Formula, Symmetry, Theory, Heat of formation [eV/atom]
elpasolite K2NaScF6, Fm-3m, r²SCAN+rVV10, -3.61
Li4FeCl6F, F-43m, r²SCAN+U, -1.87
K2SnAs2S6, P-3, r2SCAN, -0.73
NaMnSbO3, P-1, r²SCAN+U, -1.76
Ti5Be2B4, Imm2, r2SCAN, -0.67
Tl2SnTeBr2, P3m1, r2SCAN, -0.70
Tl2LuYO4, P3m1, r2SCAN, -2.62
CsInTe2, I4/mcm, PBE, -0.73